Calculated properties

crystal; space group; system; theory; result
Ba2LaTaO6; C2/m; Sr-for-Ba substitution, 1 of 8 replaced; DFT (r2SCAN); "calculated width of the largest electronic gap close to E_F 4.152 eV; calculated occupied-unoccupied gap 4.152 eV"
HfTaSi; I4/mmm; -; DFT (PBEsol); "single-crystal elastic constant C33 360.0 GPa; single-crystal elastic constant C44 89.89 GPa; Poisson's ratio ν_H in the Hill approximation 0.329"